Computed values

r2SCAN meta-GGA predicts that Hf3C2P [P63/mmc] has a mean Hf Bader volume of 11.8 Å³, a mean C Bader volume of 14.6 Å³ and a mean P Bader volume of 21.0 Å³. r2SCAN meta-GGA gives orthorhombic Ga3IrLa2 [No. 69] a mean La Bader volume of 22.8 Å³, a mean Ir Bader volume of 28.3 Å³ and a mean Ga Bader volume of 21.9 Å³.